First-principles data

Formula  Symmetry  Case  Theory  Remark  Surface energy γ [J/m^2]
SrPtSb  P-6m2  (11-20) surface, 9.0 Å film  r²SCAN  -  0.90
LaPdCuSn2  P4/nmm, No. 129  (100) surface plane, film thickness 6.7 Å  r²SCAN  -  1.12
InGa3N2Sb2  R3m  (11-20) surface, 3.8 Å film  r²SCAN  -  0.09
MgRh2Si  Cmcm, No. 63  (001) surface plane, film thickness 7.0 Å  HISS  doubtful: it includes the strain energy of another functional's geometry  1.86
Rh2Pt  P-3m1, No. 164  (0001) surface plane, film thickness 13.2 Å  HSE03+SOC  doubtful: it includes the strain energy of another functional's geometry  2.44
NbV4W5  P4/mmm, No. 123  (110) surface plane, film thickness 4.4 Å  GGA-PBEsol  -  3.16
LiNi2Si  Fm-3m, No. 225  (110) surface plane, film thickness 3.9 Å  r²SCAN  -  1.20
Y3PtAl3Ge2  P-62m, No. 189  (10-10) surface plane, film thickness 18.0 Å  HSE  doubtful: it includes the strain energy of another functional's geometry  1.04
Rh8Cu  I4/mmm, No. 139  (110) surface plane, film thickness 5.6 Å  r²SCAN  -  2.44
Sr3PtGa3Ge2  P-62m, No. 189  (10-10) surface plane, film thickness 18.6 Å  N12  doubtful: it includes the strain energy of another functional's geometry  0.78
VW2  I4/mmm, No. 139  (001) surface plane, film thickness 9.2 Å  r²SCAN+rVV10+SOC  -  4.87
Mg6Ir2Ag  P-3m1, No. 164  (0001) surface plane, film thickness 8.5 Å  optB86b-vdW  doubtful: it includes the strain energy of another functional's geometry  1.18
Y2Sc2AlN5  C2/m  (110) surface, 12.1 Å film  WC  doubtful: it includes the strain energy of another functional's geometry  2.36
Hf2RuSi2  P4/mbm, No. 127  (100) surface plane, film thickness 12.5 Å  GGA-PBEsol  -  2.52
MgZn3S4  Cm  (010) surface, 5.8 Å film  r²SCAN  -  0.56
NbRhNi2  Pmmn, No. 59  (001) surface plane, film thickness 13.8 Å  r²SCAN+rVV10  -  3.03